isolated neutral S–Ga atom pair, lowest-energy electronic solution found / scalar-relativistic r²SCAN / energy gap between the two lowest electronic configurations found at 0.3 Å 0.48 eV / energy gap between the two lowest electronic configurations found at 0.35 Å 0.17 eV / energy gap between the two lowest electronic configurations found at 0.45 Å 0.43 eV / energy gap between the two lowest electronic configurations found at 0.6 Å 0.34 eV / energy gap between the two lowest electronic configurations found at 2 Å 0.99 eV
isolated neutral Sr–Ir atom pair, lowest-energy electronic solution found / scalar-relativistic r²SCAN / energy gap between the two lowest electronic configurations found at 0.35 Å 0.17 eV / energy gap between the two lowest electronic configurations found at 0.4 Å 0.95 eV / energy gap between the two lowest electronic configurations found at 0.45 Å 0.59 eV / energy gap between the two lowest electronic configurations found at 0.5 Å 0.26 eV / energy gap between the two lowest electronic configurations found at 0.6 Å 0.60 eV / energy gap between the two lowest electronic configurations found at 0.7 Å 0.85 eV
isolated neutral Mg–Ca atom pair, lowest-energy electronic solution found / scalar-relativistic r²SCAN / energy gap between the two lowest electronic configurations found at 0.8 Å 0.70 eV / energy gap between the two lowest electronic configurations found at 0.9 Å 0.64 eV / energy gap between the two lowest electronic configurations found at 1 Å 0.12 eV / energy gap between the two lowest electronic configurations found at 1.1 Å 0.04 eV / energy gap between the two lowest electronic configurations found at 1.2 Å 0.36 eV / energy gap between the two lowest electronic configurations found at 1.3 Å 0.71 eV
isolated neutral Mn–In atom pair, lowest-energy electronic solution found / scalar-relativistic r²SCAN / energy gap between the two lowest electronic configurations found at 2.6 Å 0.41 eV
isolated neutral F–Ar atom pair, lowest-energy electronic solution found / scalar-relativistic r²SCAN / energy gap between the two lowest electronic configurations found at 0.15 Å 0.44 eV / energy gap between the two lowest electronic configurations found at 0.2 Å 0.24 eV / energy gap between the two lowest electronic configurations found at 0.25 Å 0.49 eV / energy gap between the two lowest electronic configurations found at 0.3 Å 0.52 eV / energy gap between the two lowest electronic configurations found at 0.35 Å 0.23 eV / energy gap between the two lowest electronic configurations found at 0.45 Å 0.03 eV
an isolated pair of neutral Cl and Ba atoms, lowest electronic state found / scalar-relativistic r²SCAN / energy gap between the two lowest electronic configurations found at 0.25 Å 0.20 eV / energy gap between the two lowest electronic configurations found at 0.3 Å 0.22 eV / energy gap between the two lowest electronic configurations found at 0.35 Å 0.34 eV / energy gap between the two lowest electronic configurations found at 1 Å 0.35 eV / energy gap between the two lowest electronic configurations found at 1.1 Å 0.06 eV / energy gap between the two lowest electronic configurations found at 1.2 Å 0.80 eV
isolated neutral Al–Hf atom pair, lowest-energy electronic solution found / scalar-relativistic r²SCAN / energy gap between the two lowest electronic configurations found at 1.5 Å 0.74 eV / energy gap between the two lowest electronic configurations found at 1.8 Å 0.61 eV / energy gap between the two lowest electronic configurations found at 2 Å 0.10 eV / energy gap between the two lowest electronic configurations found at 2.2 Å 0.10 eV / energy gap between the two lowest electronic configurations found at 2.4 Å 0.15 eV
an isolated pair of neutral Ar atoms, lowest electronic state found / scalar-relativistic r²SCAN / energy gap between the two lowest electronic configurations found at 0.8 Å 0.69 eV / energy gap between the two lowest electronic configurations found at 0.9 Å 0.14 eV / energy gap between the two lowest electronic configurations found at 1 Å 0.06 eV / energy gap between the two lowest electronic configurations found at 1.1 Å 0.52 eV / energy gap between the two lowest electronic configurations found at 1.2 Å 0.75 eV / energy gap between the two lowest electronic configurations found at 1.4 Å 0.10 eV
isolated neutral Mn–Sn atom pair, lowest-energy electronic solution found / scalar-relativistic r²SCAN / energy gap between the two lowest electronic configurations found at 2 Å 0.89 eV / energy gap between the two lowest electronic configurations found at 2.2 Å 0.71 eV / energy gap between the two lowest electronic configurations found at 2.4 Å 0.56 eV
isolated neutral Mg–Os atom pair, lowest-energy electronic solution found / scalar-relativistic r²SCAN / energy gap between the two lowest electronic configurations found at 0.6 Å 0.27 eV / energy gap between the two lowest electronic configurations found at 0.7 Å 0.47 eV / energy gap between the two lowest electronic configurations found at 0.8 Å 0.51 eV / energy gap between the two lowest electronic configurations found at 0.9 Å 0.32 eV / energy gap between the two lowest electronic configurations found at 1.2 Å 0.91 eV / energy gap between the two lowest electronic configurations found at 1.3 Å 0.33 eV
isolated neutral Ge–W atom pair, lowest-energy electronic solution found / scalar-relativistic r²SCAN / energy gap between the two lowest electronic configurations found at 2 Å 0.05 eV / energy gap between the two lowest electronic configurations found at 2.2 Å 0.19 eV
isolated neutral Ca–Fe atom pair, lowest-energy electronic solution found / scalar-relativistic r²SCAN / energy gap between the two lowest electronic configurations found at 0.25 Å 0.50 eV / energy gap between the two lowest electronic configurations found at 0.45 Å 0.64 eV / energy gap between the two lowest electronic configurations found at 0.5 Å 0.14 eV / energy gap between the two lowest electronic configurations found at 1.3 Å 0.38 eV / energy gap between the two lowest electronic configurations found at 1.4 Å 0.26 eV / energy gap between the two lowest electronic configurations found at 1.5 Å 0.79 eV